With PBEsol, we obtain for Sc₂Pd₃Ag (P4mm) ((001) biaxial strain, ε = +2%) an average volume per atom of 17.1 A^3/atom.
Calculations on BeHg₃S₄ (I4̄2m) with r2SCAN yield a directional harmonic mean hole mass ⟨1/m_h*⟩⁻¹ of 0.237 m0.
With SevenNet-l3i5 (machine-learned potential), we obtain for MgSc2O (R-3m) an average volume per atom of 17.3 A^3/atom.
With PBEsol, we obtain for Ta3CrAl2C2 (P3m1) an average volume per atom of 13.3 A^3/atom.
Experiment gives unstrained MgSiO3 (phase not stated) a refractive index of 1.65 (at 589 nm). Calculations on MgSiO₃ post-perovskite (Cmcm) (under uniaxial strain of +2.4% in the [100] direction) with HSE06+BSE yield a n_BSE(589 nm) of 1.823.
Calculations on Cr₃W₃Ge₂ (R32) with r2SCAN+rVV10 yield an average volume per atom of 13.5 A^3/atom.
Calculations on In2BSbAs2 (Imm2) (+1% uniaxial strain along [100]) with r2SCAN yield an average volume per atom of 25.1 A^3/atom.
In experiments on SbAgSe2 (Fm-3m), the band gap is 0.58 eV (298 K). With r2SCAN, we obtain for SbAgSe₂ (R3̄m) (remark: doubtful: the gap is so narrow that the bands may be crossed or inverted) a computed bandgap of 0.04 eV.
Calculations on RaMnSeO6 (P312) (at 6 GPa) with HSE12s yield a computed bandgap of 4.10 eV.
With PBEsol, we obtain for Cu₂ZnGeTe₄ (Fmm2) an energy per atom referenced to the I4̄ atomic arrangement of 1.856 meV atom⁻¹.
With r2SCAN+D4, we obtain for Mg₂Hg₃SeSTe₃ (C222₁) a computed E_g^dir of 0.624 eV.
With SevenNet-l3i5 (machine-learned potential), we obtain for TiTe₃ (P4/mmm) ((110) biaxial strain, ε = -1%) an average volume per atom of 27.0 A^3/atom.